First-principles data

At the HSE06 hybrid DFT level, a freestanding sheet of MoS2 (-1.5% uniaxial strain along the shortest lattice vector) shows an ionization energy of 6.4 eV.